Calculated properties

Compound, Symmetry, System, lab value, Method, Remark, Result
tetragonal Ti3Ta2Pt4Cu, #99, -, -, PBE, -, V/N 16 Å3/atom
4H-ZnS, -, "initial space group P63mc, form 2", band gap 3.85 eV (4H), HSEsol, -, calculated minimum direct band gap 3.285 eV
trigonal Al2PAs, #156, at the lattice parameters of Ga2PAs, -, PBE, -, ε_s 11
tetragonal Ge5SnN8, #82, -, -, LDA, -, volumetric mass density 6.050 g/cm3; average nearest-neighbor distance 1.843 Å; a 6.859 Å; length of lattice vector c 6.930 Å; Sn-site bond length averaged over the 4 nearest neighbours 1.990 Å
tetragonal ScInN2, #123, -, -, PBE, -, V/N 12 Å3/atom
H2ZnO2, -, "sheet, biaxially strained in plane by +1%", -, PBEsol, -, EA 1.5 eV
orthorhombic Pb4SSe3, #44, -, -, LDA, -, CBM effective mass 0.22 m0
In3Ga2AlP6, P3m1, -, -, PET-MAD-S 1.6 (machine-learned potential), -, elastic constant C44 31.75 GPa
hexagonal AlB3N4, #187, at p = 4 GPa, -, rev-vdW-DF2, -, CBM effective mass 0.51 m0
NiHg4, Im-3m, at 4.5 GPa, -, PET-OMat-S (machine-learned potential), -, V/N 22 Å3/atom
trigonal P3Se2S, #164, -, -, PBE, doubtful, electronic DOS in a window of about ±0.2 eV centered on the Fermi energy 0.510 states/eV per atom
orthorhombic Ni3Ag3Sn2, #25, -, -, optB88-vdW, -, calculated bandgap energy 0.0 eV
tetragonal HfZr3Si4Se4, #107, -, -, PBEsol, -, V/N 18 Å3/atom
orthorhombic PtCd4, #68, -, -, PET-OMat-S (machine-learned potential), -, formation energy from the elements -0.1 eV/atom
cubic LaAlO3, #221, -, -, PBE+D3(BJ), -, CBM effective mass 0.57 m0
Ga6PAs5, P3m1, -, -, PET-OMAD-S+D3(BJ) (machine-learned potential), without LO-TO splitting, maximum zone-center phonon frequency (no LO-TO splitting) 361 cm^-1